Calculated properties

bismuth sulfide (Bi$_2$S$_3$) [Pnma]
functional: HSE06, with r2SCAN's spin-orbit correction
calculated band gap in the photodiode: 1.41 eV

Ag2MgGeTe4 [I-42m], wavelength: 780, thickness: 2000, diameter: 20, bias: 3, gap: HSE06, bands: hse06
functional: HSE06, with r2SCAN's spin-orbit correction
calculated band gap in the photodiode: 0.62 eV

AgCdAlTe3 [Cm]
functional: HSE06, with r2SCAN's spin-orbit correction
calculated band gap in the photodiode: 1.21 eV

2H β-gallium selenide
functional: HSE06, with r2SCAN's spin-orbit correction
calculated band gap in the photodiode: 1.86 eV

YMoN$_3$ [C2/c]
functional: HSE06, with r2SCAN's spin-orbit correction
calculated band gap in the photodiode: 3.01 eV

CuAlTe2 [I-42d]
functional: HSE06, with r2SCAN's spin-orbit correction
calculated band gap in the photodiode: 2.12 eV

iridium(III) sulfide (Ir$_2$S$_3$) [Pbcn], wavelength: 940, thickness: 600, diameter: 5, bias: 1.2, gap: G0W0, bands: hse06
functional: G0W0 from r2SCAN, with r2SCAN's spin-orbit correction
calculated band gap in the photodiode: 1.50 eV

wurtzite-derived zinc silicon nitride
functional: HSE06, without spin-orbit coupling
calculated band gap in the photodiode: 4.85 eV

YMoB$_4$ [Pbam]
functional: HSE06, with r2SCAN's spin-orbit correction
calculated band gap in the photodiode: 0.52 eV

Mg$_2$HgTe$_3$ [Cc], wavelength: 355, thickness: 2000, diameter: 80, bias: 5, gap: HSE06, bands: semilocal, electron mobility: 380
functional: HSE06, with r2SCAN's spin-orbit correction
remark: with an input set by hand
calculated band gap in the photodiode: 1.78 eV

Ca$_3$ZnO$_4$ [Cm]
functional: HSE06, without spin-orbit coupling
calculated band gap in the photodiode: 3.78 eV

ZrGeO4 [I41/a]
functional: HSE06, with r2SCAN's spin-orbit correction
calculated band gap in the photodiode: 5.77 eV

AgCuInGaTe4 [I-4]
functional: HSE06, with r2SCAN's spin-orbit correction
calculated band gap in the photodiode: 0.88 eV

Ba$_2$YAg$_5$Se$_6$ [C2/m]
functional: HSE06, with r2SCAN's spin-orbit correction
calculated band gap in the photodiode: 1.94 eV

Dy3GaO6 [Cmc21], wavelength: 213, thickness: 1200, diameter: 40, bias: 3, gap: G0W0, bands: semilocal
functional: G0W0 from r2SCAN, without spin-orbit coupling
remark: 4f levels left out
calculated band gap in the photodiode: 5.94 eV

Ag$_3$HgI$_3$ [C2/m]
functional: HSE06, with r2SCAN's spin-orbit correction
calculated band gap in the photodiode: 2.17 eV